Calculated properties

Task: estimate the rev-vdW-DF2 with HSE06 band edges result for Sr incorporated on the Ga sublattice in ordered Ga0.75Al0.25P (P-43m) (an ordered alloy, with the pure elements as reservoirs) (remark: not converged with the cell's size; not checked against measurements).
Answer: formation energy with the Fermi level at midgap 1.44 eV and most stable charge state with the Fermi level at midgap -1 e

Q: What does RPBE//rev-vdW-DF2 give for the reaction Mo(C6H6)2* → Mo(C6H6)* + C6H6* on Si-terminated tetragonal MoSi2(112) precovered with 1.2 C6H6 per nm² (1.65 nm² cell) (remark: the path may rise further; any barrier to entering the layer is left out; only an estimate, as no saddle converged)?
A: The apparent activation energy relative to the gas-phase reactant is 0.77 eV.

Task: estimate the harmonic transition-state theory on RPBE//rev-vdW-DF2 result for *Mo(CH2CHCH2)4 → *Mo(CH2CHCH2)3(CH2CHCH) + *H on CH2CHCH2*-precovered Mo(110), 2.9 CH2CHCH2* nm⁻² (1.75 nm² cell) (remark: the layer rearranges into a higher form than its reference, and a lower one may exist; the search may have missed a lower arrangement of the layer; a lower path may have been missed; may be too fast, as any rise to the separated fragments isn't counted; the reactant is unbound in this method, so this means little).
Answer: base-10 logarithm of the forward reaction rate constant in s⁻¹ at 200 °C 6.2, base-10 logarithm of the forward reaction rate constant in s⁻¹ at 300 °C 7.4 and base-10 logarithm of the forward reaction rate constant in s⁻¹ at 400 °C 8.3

Q: What does ωB97M-V//ωB97X-D3(BJ) give for gaseous Co(Me-amd)(HCOO) (Me-amd: N,N'-dimethylacetamidinate)?
A: The ground-state multiplicity is 4.

Task: estimate the DFT-r2SCAN result for the recoil ejection of N from the surface of initially bare Cu(110), then modified (added N: 1.4 per nm²) (kick along the outward normal to the N atom, which has 5 N-Cu bonds to the surface and is outermost, 0.72 nm² cell at 0 K).
Answer: ⟨d(N-Cu)⟩ to the surface before the kick 1.98 Å, net atomic charge from Bader analysis of the N atom about to be kicked -1.11 e and average QTAIM charge of the Cu atoms directly bonded to it before the impulse 0.21 e

Q: What does HISS give for a V_O–H pair near the amorphous Al2O3/β-Ga2O3(-201) heterointerface (5.0 Å into the amorphous Al2O3 from interface 1) (remark: one site in one model; a lower structure may be missing; the passivant doesn't stay bonded at the defect; not checked against measurements)?
A: The binding energy (positive if bound) relative to a free H atom (Fermi level at the VBM of β-Ga2O3) is 5.87 eV and the binding energy (positive if bound) relative to a free H atom (Fermi level at mid-gap of β-Ga2O3) is 3.20 eV.

Q: What does r²SCAN ΔSCF on r²SCAN+rVV10 geometries give for a surface O atom (bonded to 2 Al, and to Ga of the adsorbate; accepting an H bond from O; level with the adsorbate-free surface's top heavy atom) beside the adsorbed product of the step O-H* + GaMe3 → O-GaMe2* + CH4 on (0001)-oriented α-Al2O3 with its surface hydroxylated to 15.3 bridging OH per nm² (coverage 0.73 per nm²) (remark: its lab check passed, but had no case like this; the product may have lower forms)?
A: The binding energy offset of the oxygen 1s photoemission peak from the substrate's own peak is -0.47 eV, the O 1s initial-state shift vs. the substrate line is -0.52 eV and the core-hole screening contribution to the O 1s BE shift relative to the substrate signal is 0.05 eV.

Q: What does r²SCAN+rVV10 give for Pd_4 on clean TaC(100) (lowest form found, unreacted with the surface) (remark: this method missed its lab check)?
A: The energy gain per atom on clustering of isolated adatoms (positive if clustering is favourable) is 0.50 eV, the energy to remove one atom from the cluster as an isolated adatom is 0.83 eV, the mean adsorption energy per atom relative to free atoms (positive = exothermic) is 4.12 eV and the energy required to break up into separate 2- and 2-atom clusters on the surface is 0.81 eV.

Task: estimate the ωB97M-V//ωB97X-D3(BJ) result for gaseous Co2(CO)8 (name: dicobalt octacarbonyl) (remark: not checked against measurements; the double hybrid and the other functionals disagree; spin-contaminated).
Answer: EA (adiabatic) 2.01 eV

Q: What does optB86b-vdW on r²SCAN geometries give for Os diffusing by the vacancy mechanism in rhodium aluminide (RhAl) (Pm-3m) (starting from Os on Al's site and a vacancy of Al, whose lowest pair has Os moved to Rh's site) (remark: not checked against measurements; the host rearranges differently round the pair and the lone vacancy)?
A: The solute–vacancy binding enthalpy at 0 K (positive when the pair is bound) is 0.69 eV.

Task: estimate the HSE06 on r²SCAN geometries result for the recoil ejection of Br from the surface of initially clean a-InGaZnO4 carrying 3.4 HBr per square nanometre (kick along the outward normal to the Br atom, which has 1 Br-In bond to the surface and is outermost, 1.16 nm² cell at 0 K) (remark: not checked against measurements; a learned potential made the glass).
Answer: energy required to fully detach neutral Br without re-optimisation of any atomic positions 3.72 eV

Q: What does DFT-r2SCAN give for Zn incorporated on the Al sublattice in rhombohedral lanthanum aluminum oxide (R-3c) (charge -1) (remark: such values missed their lab check, which had only other elements)?
A: The initial-state La 3d core-level binding-energy shift relative to the perfect crystal, averaged over 2 atoms 3.2 Å from the defect center is -0.07 eV, the initial-state La 3d core-level binding-energy shift relative to the perfect crystal, averaged over 6 atoms 3.3 Å from the defect center is -0.13 eV and the initial-state Al 2p core-level binding-energy shift relative to the perfect crystal, averaged over 2 atoms 3.8 Å from the defect center is -0.25 eV.

Task: estimate the DFT-r2SCAN result for Si on Ga's site next to interstitial F in wurtzite GaN (P63mc) (charge 0, Cs symmetry, local vibrational mode: the 9th highest of 10 found about its light atoms, in a phonon gap) (remark: its lab check passed, but had no case like this; further local modes may be missing).
Answer: mode frequency (harmonic) 395 cm⁻¹ and harmonic wavenumber for ²⁸Si → ³⁰Si isotopic substitution at the Si atom of the defect 392 cm⁻¹

Task: estimate the RPBE on r²SCAN geometries result for one impact of a neutral 50 eV Ar atom on a-Si3N4 with F and NH (rearranged structure) (incident at 75° from the normal, on a line that passes 0.80 Å from H 0.7 Å above the top and 1.53 Å from N at the top, slab at 0 K, at the moment of the greatest force on the projectile) (remark: not checked against measurements; one trajectory, not a mean; a learned potential made the glass).
Answer: potential energy change ΔE_pot from the resting slab and far-off projectile 13.22 eV

Task: estimate the r²SCAN+rVV10 with HSE06 band edges result for Cu in an interstitial position in galena (lead sulphide) (remark: a lower state may be missing; this method missed its lab check).
Answer: most positive thermodynamically stable charge state 1 e and lowest stable charge state 0.00 e

Q: What does RPBE-D3//r²SCAN+rVV10 give for SOCl2 adsorbed on H-terminated Si(111), with one H on each top Si atom (coverage 0.87 per nm², reacted: split into SOCl (on Si) and Cl (on Si), 1 S-Cl bond opened) (remark: not checked against measurements; other products may be lower)?
A: The adsorption energy with surface reaction, referenced to the gas-phase molecule (exothermic negative) is -0.51 eV.

Task: estimate the r²SCAN+rVV10 result for a single Nb atom adsorbed on clean InAs(110) (remark: functionals disagree on its spin).
Answer: distance to the closest As atom at the transition state for the easiest surface hop 2.50 Å, height h at the TS of the most favorable hop, above the top atom of the clean surface -0.18 Å, Bader charge at the saddle point for the most favorable hop 0.78 e and size of the adatom's Hirshfeld spin moment at the activated state of the easiest hop 2.35 Bohr magnetons

Q: What does r²SCAN+rVV10 give for the reaction W(CO)6 → W(CO)5* + CO* (dissociative adsorption) on bare Al(111) (1.10 nm² cell) (remark: not checked against measurements)?
A: The E_ads before reaction (negative = bound) is -0.36 eV, the reaction energy ΔE, separated reactants → product is -0.19 eV and the reaction energy for the lowest-energy site found, from separated reactants to product is -0.62 eV.

Q: What does ωB97X-D3(BJ) give for the vapor-phase conversion of Sn(CH3)4 and SiH2Cl2 into Sn(CH3)3Cl and SiH2ClCH3 by exchange of ligands?
A: The Sn–Cl internuclear separation for the new bond in the first-listed product is 2.35 Å, the Sn–Cl Mayer bond order in the first product (new bond) is 0.91, the partial atomic charge (Hirshfeld) on Sn in product 1 is 0.54 e, the new Si–C bond length in the second product is 1.86 Å, the Mayer's bond order for the new silicon-carbon bond in the second-listed product is 1.13 and the charge on the silicon centre in the second product by Hirshfeld partitioning is 0.35 e.

Q: What does r²SCAN+rVV10//rev-vdW-DF2 give for MoOI surface species on a Mo5Si3(110) slab with silicon termination (remark: the same calculation in rev-vdW-DF2 missed its lab check)?
A: The adsorption energy, with more negative values meaning stronger binding is -5.41 eV and the formation energy referenced to solid Mo and gas-phase HI, H2O and H2 is -2.18 eV.

Task: estimate the r²SCAN molecular dynamics result for the recoil ejection of Cl from the surface of hydroxylated monoclinic HfO2(001), with 7.6 bridging OH per nm², then modified (added HCl: 0.9 per nm²) (kick along the outward normal to the Cl atom, which has 1 Cl-Hf bond to the surface and is outermost, 1.06 nm² cell at 0 K, one trajectory after a recoil of 6.365 eV).
Answer: out-of-plane kinetic energy of the chlorine atom at 8.8 fs 5.89 eV, out-of-plane kinetic energy of the chlorine atom at 17.8 fs 5.13 eV, out-of-plane kinetic energy of the chlorine atom at 28.3 fs 4.39 eV, out-of-plane kinetic energy of the chlorine atom at 38.8 fs 3.84 eV and out-of-plane kinetic energy of the chlorine atom at 50.8 fs 3.37 eV

Task: estimate the r²SCAN+rVV10 result for rock-salt AlN co-doped with 6.25 at.% Mg and 2.08 at.% W (cation basis) (stress-free, one quasi-random Al44Mg3WN48 cell).
Answer: volume per cation site 16.73 Å³

Q: What does DD-r²SCAN give for interstitial C in C (Fd-3m) (net spin 1 μB at charge -1 and 0 μB at charge -2, in a metastable form at charge -2) (remark: one charge would lose its carrier to a band)?
A: The (-1/-2) thermodynamic transition level above the valence band edge is 5.62 eV and the (-1/-2) thermodynamic transition level below the conduction band edge is -0.04 eV.

Q: What does DD-PBE0 on HSE06 geometries give for a C monovacancy neighboring Al incorporated on the Si sublattice in 3C-silicon carbide (3C polytype, charge 0, spin 1/2, about Cs symmetry, nucleus: Si with 4 C at 1.88 to 1.90 Å, 3.04 Å from the atom with the most spin) (remark: the isotropic part lacks core polarization)?
A: The A_iso(²⁹Si) is -17.0 MHz and the ²⁹Si anisotropic hyperfine parameter b (with A∥ = a + 2b) is -1.74 MHz.

Task: estimate the PBEsol on rescaled r²SCAN geometries result for an extra Ar atom in amorphous MoN (mean over cells, most stable site half filled in equilibrium with ideal Ar gas) (remark: not checked against measurements; the glass itself settled at a site, which makes this unsure; a most stable site has a host atom moved to another place, and a lower one may have been missed; a site's energy may be too low, if the glass itself settled; a learned potential made the glass).
Answer: decimal logarithm of the gas-phase pressure in bar at 25 °C 64.4, decimal logarithm of the gas-phase pressure in bar at 100 °C 52.7 and decimal logarithm of the gas-phase pressure in bar at 400 °C 32.1

Q: What does HSE06 on r²SCAN+rVV10 geometries give for polar Pca2₁ Hf0.5Zr0.5O2 with cation-site fractions of 6.25% Al and 6.25% Ta ((001) film at 0% biaxial strain, one quasi-random Hf14Zr14Al2Ta2O64 cell, uniform polarization reversal with oxygen crossing the cation planes, through Pbcm)?
A: The calculated electronic band gap (at the transition state) is 5.23 eV.

Q: What does DFT-r2SCAN give for an In atom (with a share of the trapped electrons; neighbours O at 2.18, 2.19, 2.22 and 2.41 Å; nearest metal Zn at 2.59 Å; 2.67 Å from the defect) at interstitial H (charge -1; as a hydroxyl; nearest metals Zn at 2.4 Å, Zn at 2.4 Å, Ga at 2.6 Å, In at 2.7 Å and Ga at 3.0 Å) in amorphous 1:3:6 indium-gallium-zinc oxide (remark: not checked against measurements; a learned potential made the glass; metals trap two of the electrons, and in HSE06 such forms are almost never as stable as charge +1; includes a lasting rearrangement of the glass; without the cell's charged background, about 0.2 eV higher per unit of positive charge; with the core hole its sign may differ)?
A: The initial-state In 1s binding energy relative to the average for indium in the defect-free film is 0.06 eV and the initial-state In 1s core-level binding energy shift relative to the same atom in the defect-free structure is -0.23 eV.

Task: estimate the PBEsol ΔSCF on r²SCAN+rVV10 geometries result for an I atom (bonded to Si) of intact adsorbed SiH2I2 on clean (10-10)-oriented AlN surface (coverage 1.08 per nm²) (remark: its lab check passed, but had no case like this; at best metastable, as a reacted form is lower).
Answer: I 3d5/2 binding energy (referenced to the vacuum level of the adsorbate-free surface, calibrated to one measured line) 625.21 eV

Q: What does DFT-PBEsol give for zirconium mononitride (ZrN) (Fm-3m) (under a constant hydrostatic pressure of 8 GPa)?
A: The lattice parameter a is 4.511 Å.
Experiment gives ZrN (cubic, Fm-3m) at ambient pressure a = 4.576 Å (combustion-synthesized powder).

Task: estimate the binary-encounter-Bethe (BEB) theory on G0W0 levels//ωB97X-D3(BJ) result for gaseous GaCl(NH2)2 (name: diamidochlorogallium) (remark: not checked against measurements).
Answer: peak position of the electron-impact ionization cross section 76 eV

Q: What does HSE06 on r²SCAN+rVV10 geometries give for La-doped, O-deficient tetragonal ZrO2 (P42/nmc) with La on 6.25% of cation sites and compensating vacancies on 1.56% of O sites (clamped to the polar phase's (111) plane at +1% biaxial strain, in its own lowest orientation, one quasi-random Zr30La2O63 cell) (remark: the same calculation in r2SCAN+rVV10 missed its lab check)?
A: The energy relative to the polar o-phase (Pca2_1) film is 3.2 meV per formula unit.

Q: What does HSE06 on r²SCAN geometries give for an O atom (bonded to 3 In and 1 Ga at 1.87 to 2.36 Å) in amorphous In-Ga oxide (In:Ga = 3:1) (defect-free, quenched sample 8) (remark: such values missed their lab check; a learned potential made the glass; the sign means little, as η is near 1)?
A: The ¹⁷O quadrupolar coupling constant C_Q is 2.10 MHz.